Relaxed structures from a DFT study of these cases:
- C on O's site with added F near the interface of amorphous HfO2 on amorphous InGaZnO4
- C on O's site near the interface of amorphous HfO2 on amorphous InGaZnO4

They can include metastable forms and reference structures, such as a clean host or a free molecule. Learned potentials proposed many of the starting structures, and made any amorphous part.

A periodic cell (CGa20Hf40In20O159Zn20, charge +1, net moment 1 μB), relaxed in HSE06:
260
Lattice="11 0 0 0 11 0 0 0 26.3517" pbc="T T T"
O 7.905 1.099 0.077
O 6.048 8.447 0.118
In 1.709 9.347 0.244
O 4.365 5.746 0.438
O 5.2 0.114 0.494
Ga 0.855 4.342 0.717
O 3.422 8.308 0.667
In 9.605 2.112 0.918
O 10.397 5.626 0.885
Zn 5.214 2.041 0.999
O 0.186 7.987 1.137
O 7.682 9.801 1.524
O 7.207 5.452 1.606
Zn 6.967 7.504 1.575
In 4.844 9.578 1.812
In 1.896 1.046 1.912
In 9.707 9.516 1.881
O 0.743 10.308 1.882
O 0.736 2.83 1.987
O 1.834 5.37 1.994
Zn 7.263 0.616 2.054
O 3.64 2.167 2.222
Ga 9.003 5.518 2.21
In 3.61 6.632 2.171
O 8.759 7.443 2.341
O 6.555 2.435 2.438
Ga 0.639 6.775 2.476
O 9.227 3.69 2.636
O 9.223 0.932 2.712
Zn 6.13 4.272 2.689
O 5.332 7.746 2.778
O 3.223 10.462 2.834
Zn 2.95 3.813 2.884
O 1.98 7.834 3.128
O 5.869 10.845 3.405
O 4.528 4.896 3.462
O 10.462 5.928 3.647
Ga 1.667 9.63 3.579
Zn 4.257 0.959 3.717
Zn 8.13 2.473 3.808
In 0.089 3.841 3.796
O 10.257 9.282 3.944
O 1.234 0.579 4.132
O 7.622 5.921 4.505
In 9.069 7.578 4.52
In 10.199 0.353 4.604
O 1.989 3.967 4.579
In 5.739 7.082 4.714
Ga 6.841 10.312 4.84
O 3.636 6.742 4.966
O 7.213 8.566 5.01
O 10.225 2.6 5.199
O 6.924 3.085 5.249
O 8.204 0.528 5.288
O 3.763 1.704 5.443
O 2.099 9.414 5.443
In 3.618 4.741 5.572
Ga 7.256 4.756 5.866
In 2.033 0.582 6.11
Zn 5.494 2.059 6.08
Ga 2.961 7.944 6.116
O 5.965 0.038 6.33
O 5.614 5.503 6.308
O 9.882 7.49 6.464
O 10.971 10.708 6.527
O 4.713 8.346 6.743
Zn 0.365 8.774 6.749
Ga 10.627 2.999 6.944
Ga 7.788 0.89 7.09
O 0.054 4.719 7.398
O 8.325 4.88 7.373
O 1.766 7.4 7.379
Ga 4.859 10.026 7.415
O 0.983 1.87 7.628
O 3.245 4.453 7.607
Ga 9.766 6.064 7.562
Zn 5.557 6.848 7.743
O 9.178 2.125 7.786
O 3.175 10.724 7.751
O 6.525 2.11 7.884
Zn 1.696 5.586 8.085
O 8.473 10.528 8.117
In 10.395 0.334 8.476
O 7.197 7.141 8.709
In 7.81 3.503 8.885
O 0.641 9.54 8.895
O 5.765 10.267 8.958
Zn 5.391 1.268 9.225
Zn 2.001 2.212 9.171
In 7.616 9.056 9.232
Ga 4.086 4.467 9.318
O 4.599 6.283 9.343
O 10.292 6.61 9.305
Ga 2.417 9.984 9.308
O 3.925 2.592 9.578
O 3.688 8.857 9.997
O 6.194 4.242 10.125
O 2.369 5.405 10.08
Ga 10.951 8.263 10.065
O 2.236 0.447 10.378
O 9.979 0.875 10.43
O 9.095 3.855 10.464
In 6.358 6.495 10.612
Ga 3.179 7.117 10.577
O 9.313 8.905 10.574
Ga 9.617 5.616 10.727
O 1.365 2.767 10.928
O 6.558 8.658 11.046
Ga 5.068 9.802 11.004
O 1.435 7.878 11.085
C 5.853 0.702 11.167
In 8.12 0.603 11.273
Zn 0.589 0.582 11.554
In 3.313 1.943 11.627
Ga 1.667 4.433 11.637
O 8.195 6.324 11.619
Zn 6.544 3.356 11.907
O 10.957 5.166 11.892
O 4.544 6.788 11.913
O 5.408 1.62 12.022
O 3.502 4.039 12.052
In 9.807 3.209 12.442
In 8.642 8.434 12.528
O 0.277 9.93 12.558
O 7.924 2.214 12.74
O 4.396 9.608 12.734
Ga 4.365 5.317 12.979
Ga 1.061 8.323 12.977
O 8.221 10.523 13.047
O 10.798 1.584 13.18
O 2.664 1.045 13.333
O 6.11 4.652 13.251
O 2.03 6.687 13.45
O 10.414 7.459 13.352
Zn 5.564 8.333 13.482
O 1.226 3.925 13.576
Zn 7.78 5.819 13.764
O 7.261 7.658 13.794
Zn 10.206 10.751 13.902
O 9.4 4.589 13.986
Hf 0.227 5.706 14.135
Zn 3.314 10.336 14.138
Hf 1.421 2.124 14.481
Hf 7.427 0.959 14.623
O 1.882 8.883 14.707
O 4.198 5.519 14.801
O 5.673 2.294 15.106
Hf 2.982 7.171 15.294
O 4.72 8.238 15.279
Hf 5.665 4.266 15.435
O 8.945 10.896 15.429
O 0.663 0.331 15.503
O 8.447 2.371 15.657
O 7.351 5.216 15.692
O 6.103 10.851 15.704
O 1.623 5.696 15.825
O 2.876 2.627 15.855
O 0.097 2.816 15.928
O 10.184 6.015 15.903
O 3.366 10.752 16.047
Hf 9.185 4.273 16.206
Hf 4.524 1.287 16.534
Hf 10.005 1.168 16.566
Hf 1.312 9.765 16.715
Hf 5.834 9.052 16.771
O 7.511 8.076 16.932
O 2.397 7.894 17.135
O 10.804 8.279 17.117
O 5.401 4.322 17.372
Hf 0.578 6.425 17.441
Hf 1.767 3.372 17.487
O 10.881 4.355 17.652
O 10.502 10.625 17.811
O 5.087 7.427 17.889
O 5.852 1.49 18.044
O 8.309 4.63 17.97
Hf 9.044 8.778 18.131
Hf 6.747 6.122 18.169
O 9.337 1.997 18.279
O 3.479 2.306 18.263
O 2.263 10.294 18.345
O 2.098 5.173 18.544
O 5.112 9.939 18.511
O 7.972 10.427 18.557
O 1.04 2.009 18.669
Hf 3.547 8.528 19.018
Hf 5.222 3.231 19.166
O 8.133 7.21 19.199
Hf 9.832 3.783 19.305
O 10.591 6.155 19.32
Hf 9.683 0.425 19.636
Hf 6.321 0.271 19.745
Hf 2.565 0.866 19.687
O 5.847 5.319 19.72
O 1.672 7.796 19.688
O 9.99 9.001 19.96
O 6.844 2.525 20.179
O 4.564 1.295 20.373
Hf 1.379 5.789 20.368
O 8.645 4.788 20.541
O 0.534 0.191 20.614
O 3.005 9.946 20.61
O 9.726 2.201 20.729
O 0.422 4.056 20.729
O 4.268 7.619 20.654
O 4.179 3.849 20.802
O 8.117 0.186 20.918
Hf 9.259 6.697 20.909
Hf 0.802 9.143 21.031
O 2.281 2.017 21.392
O 5.995 9.943 21.438
Hf 4.672 5.744 21.596
Hf 7.521 3.581 21.741
O 0.163 7.049 21.741
Hf 0.388 2.248 21.866
O 7.921 7.847 21.864
O 2.548 5.951 21.979
Hf 4.191 9.248 22.248
Hf 4.131 2.353 22.327
O 6.508 5.24 22.296
Hf 7.905 9.796 22.384
O 2.084 8.708 22.598
O 10.073 9.572 22.574
O 4.051 0.249 22.849
O 6.173 2.453 22.9
O 8.948 5.653 22.858
O 5.084 7.42 23.085
O 8.748 2.891 23.198
O 4.146 4.302 23.218
Hf 1.54 6.981 23.437
O 0.606 0.833 23.458
O 0.422 3.403 23.525
Hf 7.25 6.757 23.558
O 8.52 0.141 24.021
O 7.249 8.798 24.112
O 3.258 2.129 24.308
Hf 9.709 4.422 24.303
Hf 10.408 10.425 24.368
Hf 7.36 1.991 24.546
O 3.969 9.293 24.503
O 6.13 0.339 24.599
O 0.1 6.036 24.58
O 2.955 6.369 24.7
Hf 4.135 0.26 24.873
O 5.879 5.892 24.88
O 0.625 8.649 24.896
Hf 1.207 2.077 25
Hf 3.985 4.38 25.18
O 8.492 6.404 25.252
Hf 4.574 7.456 25.308
O 8.221 3.641 25.505
O 5.541 3.126 25.777
Hf 10.165 7.286 25.847
Hf 7.293 10.044 25.788
O 10.821 0.801 25.932
O 10.719 3.341 25.931
O 9.312 9.261 25.886
O 2.244 3.709 26.013
O 2.394 0.391 26.136
Zn 6.861 4.835 26.165

A periodic cell (CGa20Hf40In20O159Zn20), relaxed in HSE06:
260
Lattice="11 0 0 0 11 0 0 0 26.3517" pbc="T T T"
O 7.896 1.091 0.053
O 6.05 8.451 0.114
In 1.702 9.358 0.262
O 4.361 5.762 0.43
O 5.205 0.12 0.467
Ga 0.853 4.381 0.709
O 3.42 8.317 0.664
In 9.556 2.156 0.891
O 10.376 5.643 0.869
Zn 5.208 2.054 0.976
O 0.162 8.008 1.144
O 7.671 9.816 1.523
O 7.188 5.451 1.633
Zn 6.953 7.5 1.581
In 4.857 9.595 1.798
In 1.872 1.087 1.879
In 9.694 9.534 1.906
O 0.723 10.339 1.876
O 0.761 2.889 1.991
O 1.825 5.435 1.968
Zn 7.255 0.625 2.051
O 3.637 2.197 2.191
Ga 8.995 5.539 2.197
In 3.615 6.651 2.184
O 6.598 2.455 2.33
O 8.742 7.456 2.348
Ga 0.633 6.819 2.496
O 9.227 3.709 2.62
O 9.22 0.957 2.709
O 3.222 10.528 2.732
Zn 2.906 3.829 2.844
Zn 6.137 4.248 2.763
O 5.333 7.776 2.774
O 1.961 7.899 3.125
O 4.492 4.901 3.423
O 5.853 10.883 3.415
O 10.45 5.953 3.645
Ga 1.719 9.706 3.56
Zn 4.226 0.987 3.7
Zn 8.149 2.456 3.788
In 0.056 3.854 3.803
O 10.217 9.299 3.97
O 1.224 0.622 4.12
O 1.956 4.015 4.547
O 7.581 5.938 4.545
In 9.05 7.576 4.541
In 10.204 0.364 4.629
In 5.732 7.13 4.732
Ga 6.836 10.34 4.842
O 3.626 6.808 4.877
O 7.211 8.596 4.983
O 6.796 3.104 5.058
O 10.182 2.615 5.202
O 8.205 0.541 5.312
O 2.371 9.588 5.334
O 3.755 1.741 5.428
In 3.586 4.814 5.503
Ga 7.166 4.694 5.835
Ga 3.003 8.041 6.039
In 2.074 0.595 6.128
Zn 5.496 2.03 6.07
O 5.539 5.478 6.281
O 5.979 0.013 6.369
O 9.749 7.515 6.525
O 0.042 10.694 6.537
O 4.767 8.287 6.726
Zn 0.224 8.782 6.828
Ga 10.55 3.053 6.957
Ga 7.761 0.811 7.142
O 1.692 7.546 7.196
O 8.178 4.734 7.352
O 10.739 4.809 7.409
O 2.95 4.711 7.487
Ga 4.92 9.965 7.477
O 0.954 1.93 7.621
Zn 1.34 5.755 7.718
Ga 9.299 6.21 7.725
Zn 5.704 6.819 7.739
O 6.534 2.143 7.797
O 9.179 2.065 7.805
O 3.244 10.699 7.781
O 8.545 10.463 8.111
In 10.422 0.352 8.504
O 7.546 6.976 8.55
O 0.668 9.558 8.946
O 5.904 9.834 8.947
In 7.919 3.413 8.96
Zn 1.922 2.255 9.211
Ga 3.741 4.677 9.164
In 7.737 8.919 9.232
Zn 5.412 1.709 9.312
O 4.809 6.168 9.302
O 10.34 6.665 9.327
Ga 2.464 9.999 9.335
O 3.81 2.853 9.478
O 3.679 8.811 10.016
Ga 10.976 8.305 10.134
O 2.396 5.534 10.215
O 6.478 4.109 10.295
O 2.243 0.496 10.356
O 9.354 3.833 10.42
O 9.969 0.865 10.465
O 9.338 8.928 10.633
Ga 9.752 5.606 10.744
In 6.43 6.286 10.66
Ga 3.138 7.195 10.781
C 5.822 0.693 10.927
Ga 5.226 9.758 10.907
O 1.371 2.778 10.993
O 6.621 8.429 11.039
In 8.053 0.521 11.237
O 1.422 7.942 11.198
Zn 0.604 0.599 11.578
In 3.377 1.908 11.623
O 8.294 6.26 11.632
Ga 1.717 4.426 11.721
Zn 6.479 3.179 12.017
O 0.048 5.228 11.962
O 4.573 6.728 11.954
O 5.394 1.487 12.053
O 3.507 3.969 12.166
In 9.803 3.168 12.418
In 8.598 8.37 12.542
O 0.282 9.956 12.588
O 4.446 9.563 12.653
O 7.954 2.123 12.773
Ga 4.394 5.261 13.021
O 8.177 10.463 13.049
Ga 1.029 8.351 13.061
O 10.792 1.576 13.217
O 2.646 1.004 13.32
O 6.135 4.598 13.291
O 10.402 7.47 13.423
Zn 5.554 8.248 13.41
O 2.048 6.686 13.482
O 1.234 3.908 13.639
Zn 7.814 5.755 13.769
O 7.24 7.571 13.816
Zn 10.131 10.745 13.857
O 9.421 4.545 13.991
Zn 3.398 10.315 14.079
Hf 0.24 5.692 14.151
Hf 1.427 2.085 14.484
Hf 7.415 0.935 14.603
O 1.898 8.875 14.732
O 4.221 5.495 14.842
O 5.671 2.272 15.119
O 4.73 8.223 15.249
Hf 3.002 7.149 15.307
O 8.938 10.875 15.422
O 0.665 0.321 15.532
Hf 5.691 4.241 15.455
O 8.439 2.346 15.665
O 7.372 5.193 15.725
O 6.096 10.833 15.71
O 1.636 5.68 15.849
O 2.879 2.592 15.869
O 10.187 5.989 15.92
O 0.1 2.792 15.954
O 3.379 10.722 16.01
Hf 9.204 4.237 16.217
Hf 4.522 1.257 16.531
Hf 9.999 1.142 16.559
Hf 5.839 9.028 16.743
Hf 1.335 9.758 16.698
O 7.527 8.078 16.924
O 2.419 7.884 17.147
O 10.818 8.271 17.116
O 5.413 4.313 17.392
Hf 0.582 6.414 17.444
Hf 1.766 3.355 17.488
O 10.892 4.344 17.666
O 10.493 10.609 17.826
O 5.099 7.406 17.878
O 5.851 1.476 18.048
O 8.325 4.608 17.987
Hf 9.055 8.774 18.125
Hf 6.758 6.102 18.164
O 9.35 1.993 18.282
O 3.48 2.293 18.27
O 2.285 10.301 18.33
O 5.122 9.922 18.496
O 2.107 5.159 18.554
O 7.981 10.422 18.566
O 1.045 2.007 18.695
Hf 3.556 8.521 19.005
Hf 5.221 3.218 19.166
O 8.14 7.199 19.189
Hf 9.836 3.783 19.313
O 10.599 6.145 19.327
Hf 9.681 0.43 19.634
Hf 6.322 0.259 19.735
Hf 2.567 0.861 19.685
O 5.862 5.31 19.729
O 1.678 7.792 19.688
O 9.989 8.958 19.972
O 6.85 2.52 20.171
O 4.567 1.29 20.376
Hf 1.387 5.783 20.368
O 0.529 0.178 20.613
O 8.657 4.795 20.558
O 4.274 7.614 20.648
O 3.007 9.937 20.603
O 9.72 2.203 20.742
O 0.43 4.054 20.74
O 4.177 3.848 20.8
O 8.115 0.186 20.917
Hf 9.265 6.716 20.906
Hf 0.805 9.134 21.027
O 2.281 2.011 21.393
O 5.991 9.941 21.434
Hf 4.677 5.745 21.593
Hf 7.515 3.584 21.731
O 0.171 7.05 21.745
Hf 0.39 2.252 21.865
O 7.912 7.853 21.858
O 2.553 5.956 21.98
Hf 4.192 9.246 22.242
Hf 4.128 2.354 22.323
O 6.511 5.241 22.301
Hf 7.905 9.801 22.385
O 2.084 8.712 22.599
O 10.068 9.571 22.583
O 4.04 0.247 22.842
O 6.163 2.453 22.885
O 8.957 5.681 22.867
O 5.085 7.418 23.082
O 8.72 2.923 23.216
O 4.146 4.307 23.214
Hf 1.54 6.986 23.437
O 0.602 0.842 23.458
O 0.405 3.412 23.522
Hf 7.251 6.763 23.557
O 8.515 0.15 24.01
O 7.246 8.802 24.109
O 3.252 2.135 24.301
Hf 9.699 4.442 24.316
Hf 10.4 10.438 24.372
Hf 7.333 2.009 24.549
O 3.971 9.294 24.498
O 6.123 0.343 24.574
O 0.102 6.049 24.588
O 2.958 6.37 24.692
Hf 4.126 0.26 24.863
O 5.885 5.893 24.884
O 0.624 8.664 24.905
Hf 1.199 2.093 24.997
Hf 3.986 4.393 25.174
O 8.489 6.403 25.255
Hf 4.575 7.458 25.311
O 8.232 3.635 25.549
O 5.548 3.125 25.739
Hf 10.158 7.305 25.847
Hf 7.286 10.056 25.781
O 10.803 0.833 25.929
O 10.727 3.365 25.931
O 9.302 9.274 25.881
O 2.243 3.726 26.008
O 2.377 0.402 26.117
Zn 6.852 4.836 26.189

A periodic cell (CGa20Hf40In20O159Zn20), relaxed in HSE06:
260
Lattice="11 0 0 0 11 0 0 0 26.3517" pbc="T T T"
O 7.916 1.123 0.07
O 6.045 8.454 0.102
In 1.7 9.358 0.242
O 4.34 5.769 0.431
O 5.206 0.124 0.502
Ga 0.817 4.342 0.707
O 3.419 8.331 0.666
In 9.63 2.077 0.946
O 10.364 5.618 0.877
Zn 5.208 2.049 1.014
O 0.169 7.988 1.137
Zn 6.958 7.49 1.548
O 7.667 9.812 1.515
O 7.188 5.434 1.611
In 4.853 9.591 1.823
In 1.896 1.047 1.932
In 9.694 9.525 1.886
O 0.744 10.306 1.881
O 0.706 2.822 1.972
O 1.815 5.375 1.965
Zn 7.258 0.62 2.069
O 3.633 2.177 2.236
Ga 8.983 5.51 2.218
In 3.599 6.657 2.164
O 8.74 7.44 2.334
O 6.547 2.429 2.457
Ga 0.627 6.775 2.47
O 9.229 0.894 2.706
O 9.203 3.678 2.663
Zn 6.13 4.267 2.741
O 5.34 7.754 2.758
O 3.228 10.47 2.839
Zn 2.938 3.834 2.852
O 1.975 7.83 3.112
O 4.505 4.936 3.448
O 5.867 10.847 3.436
O 10.449 5.929 3.634
Ga 1.671 9.628 3.575
Zn 4.27 0.975 3.739
In 0.073 3.839 3.796
Zn 8.103 2.462 3.861
O 10.252 9.28 3.94
O 1.227 0.588 4.119
O 1.98 4.006 4.539
O 7.621 5.923 4.511
In 9.067 7.582 4.518
In 10.193 0.35 4.613
In 5.764 7.114 4.701
Ga 6.82 10.336 4.895
O 3.672 6.849 4.979
O 7.223 8.59 5.007
O 10.24 2.587 5.2
O 6.85 3.116 5.247
O 8.187 0.579 5.28
O 2.085 9.427 5.428
O 3.772 1.684 5.463
In 3.595 4.832 5.52
Ga 7.227 4.767 5.886
In 2.035 0.58 6.103
Zn 5.448 2.086 6.216
Ga 3.017 8.034 6.172
O 5.596 5.551 6.294
O 5.994 0.047 6.417
O 9.889 7.488 6.451
O 10.962 10.711 6.519
Zn 0.367 8.774 6.748
O 4.738 8.45 6.829
Ga 10.68 2.984 6.943
Ga 7.79 0.916 7.108
O 0.021 4.731 7.348
O 8.29 4.902 7.392
O 1.786 7.43 7.374
O 3.143 4.478 7.5
O 1.035 1.868 7.623
Ga 9.73 6.071 7.556
Ga 4.872 10.127 7.567
Zn 5.562 6.899 7.731
O 3.123 10.675 7.728
O 9.222 2.125 7.774
O 6.556 2.142 7.904
Zn 1.629 5.617 8.042
O 8.466 10.524 8.098
In 10.411 0.32 8.475
O 7.188 7.234 8.693
In 7.904 3.477 8.908
O 0.629 9.504 8.864
Zn 2.137 2.081 9.162
Ga 3.964 4.47 9.187
O 5.69 10.428 9.169
O 4.604 6.209 9.276
O 10.308 6.58 9.289
In 7.58 9.134 9.302
Ga 2.408 9.914 9.292
O 4.048 2.643 9.48
Zn 5.775 1.419 9.629
O 3.696 8.764 9.929
O 2.353 5.351 10.045
Ga 10.948 8.242 10.045
O 6.378 4.301 10.153
O 2.324 0.384 10.342
O 10.08 0.878 10.411
O 9.203 3.842 10.486
O 9.316 8.876 10.546
In 6.38 6.466 10.559
Ga 3.171 7.051 10.555
Ga 9.663 5.616 10.751
O 1.494 2.678 10.93
In 8.119 0.732 11.143
O 1.438 7.839 11.05
O 6.521 8.606 11.078
Ga 4.973 9.673 11.078
Zn 0.7 0.632 11.531
In 3.514 1.914 11.609
Ga 1.695 4.349 11.641
O 8.223 6.319 11.621
Zn 6.739 3.475 11.848
O 4.561 6.693 11.836
C 5.306 0.542 11.873
O 0.022 5.169 11.894
O 3.504 3.998 12.108
In 9.843 3.215 12.473
In 8.615 8.437 12.489
O 0.4 9.962 12.537
O 7.926 2.246 12.723
O 4.123 9.277 12.743
Ga 1.088 8.325 12.948
O 8.299 10.544 12.858
O 5.793 0.615 13.016
Ga 4.399 5.285 12.969
O 10.811 1.583 13.172
O 2.675 1.05 13.326
O 6.136 4.617 13.27
O 10.421 7.474 13.317
O 2.041 6.706 13.455
Zn 5.523 8.281 13.527
O 1.202 3.91 13.595
Zn 7.788 5.847 13.778
O 7.251 7.682 13.799
Zn 10.159 10.751 13.758
O 9.399 4.614 13.974
Hf 0.245 5.722 14.119
Zn 3.242 10.317 14.114
Hf 7.322 0.951 14.535
Hf 1.423 2.094 14.477
O 4.224 5.547 14.788
O 1.835 8.862 14.76
O 5.625 2.322 15.172
Hf 2.983 7.187 15.3
O 8.893 10.891 15.295
O 4.735 8.24 15.35
O 0.637 0.332 15.499
Hf 5.671 4.284 15.451
O 8.395 2.378 15.602
O 7.36 5.233 15.7
O 1.639 5.703 15.821
O 6.089 10.868 15.775
O 2.844 2.615 15.879
O 0.051 2.799 15.919
O 10.195 6.004 15.892
O 3.328 10.755 16.03
Hf 9.188 4.25 16.184
Hf 9.931 1.14 16.475
Hf 4.506 1.272 16.553
Hf 1.296 9.774 16.701
Hf 5.855 9.068 16.811
O 7.512 8.041 16.939
O 10.799 8.27 17.121
O 2.4 7.888 17.16
O 5.404 4.37 17.394
Hf 0.577 6.421 17.426
Hf 1.745 3.358 17.494
O 10.88 4.354 17.646
O 10.453 10.619 17.762
O 5.101 7.45 17.944
O 8.313 4.617 17.961
O 5.845 1.514 18.069
Hf 9.041 8.765 18.126
O 9.326 1.986 18.228
Hf 6.743 6.123 18.167
O 3.468 2.31 18.278
O 2.239 10.306 18.35
O 2.091 5.163 18.549
O 5.08 9.972 18.525
O 7.934 10.402 18.532
O 1.028 2.026 18.716
Hf 3.53 8.54 19.02
Hf 5.213 3.249 19.171
O 8.134 7.205 19.21
Hf 9.816 3.761 19.276
O 10.589 6.169 19.313
Hf 9.684 0.421 19.593
Hf 6.311 0.287 19.741
Hf 2.554 0.872 19.696
O 5.846 5.331 19.739
O 1.669 7.801 19.709
O 9.988 9.032 19.947
O 6.833 2.548 20.195
O 4.556 1.308 20.393
Hf 1.366 5.786 20.361
O 8.643 4.779 20.528
O 0.523 0.195 20.611
O 2.99 9.957 20.621
O 9.724 2.188 20.688
O 0.394 4.066 20.74
O 4.256 7.637 20.669
O 4.162 3.862 20.805
O 8.118 0.181 20.889
Hf 9.252 6.68 20.903
Hf 0.792 9.153 21.032
O 2.268 2.022 21.408
O 5.991 9.952 21.445
Hf 4.659 5.759 21.593
Hf 7.513 3.609 21.748
O 0.145 7.05 21.744
Hf 0.366 2.251 21.854
O 7.926 7.845 21.866
O 2.534 5.956 21.976
Hf 4.121 2.365 22.328
O 6.49 5.258 22.303
Hf 4.183 9.259 22.251
Hf 7.906 9.796 22.363
O 2.072 8.714 22.605
O 10.075 9.569 22.57
O 4.048 0.263 22.857
O 6.174 2.47 22.913
O 8.921 5.633 22.852
O 5.074 7.435 23.093
O 8.78 2.867 23.156
O 4.135 4.311 23.221
Hf 1.523 6.986 23.428
O 0.594 0.835 23.455
O 0.422 3.403 23.524
Hf 7.234 6.77 23.566
O 8.519 0.148 24.005
O 7.242 8.82 24.098
O 3.247 2.138 24.314
Hf 9.706 4.417 24.282
Hf 10.405 10.421 24.363
Hf 7.392 1.979 24.516
O 3.96 9.311 24.506
O 6.128 0.357 24.607
O 0.082 6.038 24.577
O 2.936 6.381 24.696
Hf 4.133 0.275 24.879
O 5.865 5.907 24.886
O 0.615 8.652 24.898
Hf 1.196 2.075 24.996
Hf 3.954 4.394 25.181
O 8.472 6.45 25.246
Hf 4.558 7.467 25.307
O 8.168 3.679 25.422
O 5.493 3.16 25.817
Hf 10.151 7.291 25.846
Hf 7.286 10.052 25.785
O 10.827 0.784 25.931
O 10.678 3.326 25.925
O 9.304 9.273 25.884
O 2.208 3.719 26.003
O 2.396 0.402 26.143
Zn 6.807 4.811 26.176
